| Formula | Symmetry | Case | Theory | Remark | Result |
|---|---|---|---|---|---|
| one hydrogen atom at an oxygen vacancy site in amorphous InGaZnO4 with a low density of 5.24 g/cm³ | - | site-averaged value | r²SCAN + transition-state theory | a learned potential made the glass; not checked against measurements | lg(k/s⁻¹) at 100 °C of the lowest-barrier reaction turning metal-bound H into hydroxyl, q = +1 -2.2; lg(k/s⁻¹) at 250 °C of the lowest-barrier reaction turning metal-bound H into hydroxyl, q = +1 2.2 |
| aqueous half-reaction [TeOF3(OH)2]⁻ + 2 H⁺ + 2 e⁻ ⇌ [TeF3(OH)2]⁻ + H2O | - | - | ωB97M-V/C-PCM//B3LYP-D4 with no outer waters | the same calculation in ωB97M-V/SMD missed its lab check | standard-state reduction potential referenced to SHE 1.17 V |
| reactant complex of the gas-phase ligand exchange TaI5 + Al(N(CH3)2)3 → Ta(N(CH3)2)I4 + Al(N(CH3)2)2I | - | singlet spin state | r²SCAN-D4//ωB97X-D3(BJ) | not checked against measurements | ΔH_298 with respect to the isolated reactants -24.5 kJ mol⁻¹ |
| monoclinic hafnium dioxide | P21/c, monoclinic | Ba–vacancy complex (Ba_Hf–v_O), charge -3, spin 1/2, on the O site with 3 Hf at a mean 2.08 Å, about C1 symmetry, nucleus: Hf with 7 O at 2.11 to 2.24 Å, 3.23 Å from the atom with the most spin | DD-PBE0 on HSE06 geometries | - | spin density integrated over the atom's Voronoi cell 0.116 electrons |
| gaseous Ru(C4H6) | - | name: (butadiene)ruthenium | G0W0@ωB97X-D3(BJ)//ωB97X-D3(BJ) | not checked against measurements | electron binding energy of occupied level 1, numbered downward from the highest with degenerate levels taken together 6.4 eV; electron binding energy of occupied level 2, numbered downward from the highest with degenerate levels taken together 7.3 eV; electron binding energy of occupied level 3, numbered downward from the highest with degenerate levels taken together 8.6 eV; electron binding energy of occupied level 4, numbered downward from the highest with degenerate levels taken together 9.5 eV; electron binding energy of occupied level 5, numbered downward from the highest with degenerate levels taken together 10.9 eV; electron binding energy of occupied level 6, numbered downward from the highest with degenerate levels taken together 12.7 eV |
| θ-aluminium oxide | C2/m, monoclinic | Ga–vacancy complex (Ga_Al–v_O), charge +1, spin 1/2, on the Al site with 4 O at a mean 1.77 Å and the O site with 3 Al at a mean 1.83 Å, about Cs symmetry, nucleus: O with 3 Al at 1.77 to 1.89 Å, 3.39 Å from the atom with the most spin, mean of 2 alike | HSE06 | this charge is never the stable one | principal component of A(¹⁷O) with the smallest absolute value -4.76 MHz; principal component of A(¹⁷O) with the second-largest magnitude -4.81 MHz; largest-magnitude principal value of the ¹⁷O hyperfine tensor -10.4 MHz; core-polarisation term of the isotropic ¹⁷O HFCC 1.23 MHz |
| polar orthorhombic Pca2_1 phase of ZrO2 with 12.5% of its cations replaced by Al plane by plane in adjacent planes normal to its a axis and 3.12% of its O sites vacant for charge compensation | - | mechanically free Zr28Al4O62 cell, single-domain switching, spacer layers turning polar and polar layers nonpolar | PBEsol | the same calculation in r2SCAN+rVV10 missed its lab check; the polar phase is strongly distorted; real films switch at far lower fields | intrinsic switching field from the maximum slope of the energy path, forward 8.7 MV/cm; intrinsic coercive field for backward switching, from the steepest slope of the energy path 2.3 MV/cm |
| bare Rh(111) slab | - | surface Rh atom (bonded to 9 Rh, and to 2 C of the adsorbate; 0.2 Å above the adsorbate-free surface's top heavy atom) beside intact adsorbed RuCp2, coverage = 1.01/nm2 | r²SCAN on r²SCAN+rVV10 geometries | partly dissociated, with a bond stretched by over 18%; at best metastable, as a reacted form is lower | Bader charge on Rh in the ground state 0.07 e; net Bader charge of the core-ionized rhodium atom, core-hole charge included -0.05 e |
| ordered inverse spinel dizinc stannate | P4122, tetragonal | Sn-site Ru (Ru_Sn), at the chemical-potential limit giving the lowest formation energy, Δμ(Ru) = 0 eV, Δμ(Sn) = -2.02 eV (elemental references) | r²SCAN with HSE06 band edges | not converged with the cell's size; not checked against measurements | E_f(q = +2, EF = E_VBM) -2.23 eV |
| non-crystalline In-Ga oxide of metal composition In:Ga = 1:1 | - | O atom (bonded to 2 In and 1 Ga at 1.83 to 2.16 Å), sample 5, generated by quenching, no defect introduced | HSE06 on r²SCAN geometries | such values missed their lab check; a learned potential made the glass; the sign means little, as η is near 1 | oxygen-17 quadrupolar coupling C_Q 3.83 MHz |
| bare Ru(0001) slab | - | C atom (bonded to H, 2 C and Co, and to Ru of the surface; one of 4 alike) of intact adsorbed CoCp2, coverage = 0.99/nm2 | PBEsol ΔSCF on r²SCAN+rVV10 geometries | not checked against measurements; may be in another magnetic state | C 1s BE shift from C with 4 bonded H neighbors in CH4 vapor (WF of the adsorbate-free surface added) -0.84 eV |
| polar orthorhombic HfO2 (space group 29) with cation-site Gd at 6.25% and compensating O vacancies on 1.56% of the O sublattice | - | epitaxial constraint: polar phase (111), biaxial strain -3%, orientation of lowest energy for this phase, 1 SQS, Hf30Gd2O63 | LDA | not checked against measurements; 4f levels left out | calculated VBM–CBM gap (counting any defect levels) 3.83 eV |
| bare Ta(110) | - | B atom (in BCl; bonded to Cl, and to 4 Ta of the surface) of reacted BCl3 (split into BCl (on Ta) and 2 × Cl (on Ta)), coverage 0.81 per nm² | PBEsol ΔSCF on r²SCAN+rVV10 geometries | not checked against measurements; other products may be lower | B 1s BE shift from B with 3 bonded Cl neighbors in BCl3 vapor (WF of the adsorbate-free surface added) -6.57 eV |
| monoclinic zirconium oxide | - | C–Sr complex (C_O–Sr_Zr), charge -1, spin 1/2, on the O site with 3 Zr at a mean 2.09 Å, about C1 symmetry, nucleus: Zr with 7 O at 2.05 to 2.27 Å, 3.13 Å from the atom with the most spin | DD-PBE0 on HSE06 geometries | - | spin density integrated over the atom's Voronoi cell 0.012 electrons |
| carbon | Fd-3m, cubic | B–H complex (B_C–H_i), total spin moment of 0 μB in the 0 charge state and 1 μB in the -1 charge state | DD-r²SCAN | the pair isn't bound at some charges; one vibration describes it poorly; such values missed their lab check | Huang–Rhys factor S for relaxation in charge state 0 from the geometry of charge state -1 9.1; effective vibrational energy ħΩ of the charge 0 state along the 0/-1 configuration coordinate 171 meV; effective vibrational energy ħΩ of the charge -1 state along the 0/-1 configuration coordinate 142 meV |
| gas-phase dissociation SbMe2Ph → SbMePh + CH3 | - | - | PBE0-D3(BJ)//ωB97X-D3(BJ) | not checked against measurements | bond dissociation energy (BDE) at 0 K 2.40 eV |